monoclinic BaMgCrF7 (space group #14), (110) surface by r2SCAN+U → surface energy 0.62 J/m²
tetragonal YCo2B2 (space group #139) by r2SCAN+rVV10, for the best-conducting or the mean polarisation (remark: above a zero of ε1 at 2.36 eV that is too damped to count) → energy of the lowest plasmon for the best-conducting or the mean polarisation 14.50 eV
tetragonal Fe4CoSi (space group #123) by r2SCAN → density 7.70 g/cm³, energy above competing phases 69 meV/atom, cohesive energy 4.84 eV/atom, states at Fermi level 0.52 per eV per atom
orthorhombic LaIrO3 (space group #62) by r2SCAN → net moment 0.00 μB per atom
trigonal V2Ru3Si (space group #164) by r2SCAN → density 9.24 g/cm³, energy above competing phases 14 meV/atom, cohesive energy 6.01 eV/atom, states at Fermi level 0.70 per eV per atom
rhombohedral ordered CaTe0.25Se0.75 (space group #160) by Boltzmann equation in r2SCAN+rVV10 → share of the lattice thermal conductivity that is tunnelling between modes at 300 K by the Boltzmann equation in r2SCAN 4.00 %, ratio of the best direction's lattice thermal conductivity to the worst's at 300 K by the Boltzmann equation in r2SCAN 2.33, lattice thermal conductivity in r2SCAN with dispersion forces at 300 K in the worst direction 1.26 W/(m K), mean width of the phonons, as a share of their frequency, at 300 K by the Boltzmann equation in r2SCAN 2.02 %, mean lattice thermal conductivity at 300 K by the Boltzmann equation in r2SCAN 2.39 W/(m K)
monoclinic Ca2Hf3O8 (space group #12) by r2SCAN → density 6.75 g/cm³, energy above competing phases 62 meV/atom, cohesive energy 7.16 eV/atom
tetragonal RuNbO4 (space group #109) by r2SCAN (remark: only rough, in a semimetal) → ratio of the second-greatest to the greatest of the three principal plasma energies 1
orthorhombic Ti4ON (space group #43), spin-orbit: if heavy by phonons alone in r2SCAN, at 300 K → phonon-limited resistivity at 300 K 45.79 μΩ cm, mean free path of electrons at 300 K in r2SCAN, with any correction for spin-orbit coupling 4.0 nm
orthorhombic LaRu2Al10 (space group #63) by r2SCAN → root-mean-square Fermi velocity 3.75 10⁵ m/s, plasma frequency along a 2.05 eV, plasma frequency along b 2.32 eV, plasma frequency along c 2.25 eV
hexagonal Nb2AlB6 (space group #191) by r2SCAN+rVV10 → shear modulus 165 GPa, Young's modulus 406 GPa
rhombohedral Li3MgGe (space group #160) by G₀W₀@r2SCAN → lifetime of electrons at 2 eV by G0W0 8.2 fs, inelastic mean free path of electrons at 2 eV by G0W0 5.8 nm, inelastic mean free path of electrons at 5 eV by G0W0 1.5 nm, lifetime of holes at 2 eV by G0W0 6.2 fs, inelastic mean free path of holes at 2 eV by G0W0 3.2 nm
Ba3SiO5 (space group I4/mcm) by r2SCAN+rVV10 → density 5.83 g/cm³, energy above competing phases -9 meV/atom, cohesive energy 6.07 eV/atom
orthorhombic CsNaTiO3 (space group #63) by HSE06 (remark: without LO-TO splitting) → top optical phonon 824 cm⁻¹
hexagonal Tl3TaO4 (space group #176) by r2SCANh (remark: without LO-TO splitting) → top optical phonon 774 cm⁻¹
trigonal Fe2Co3Ga (space group #164), (10-13) surface by r2SCAN → surface energy 2.50 J/m²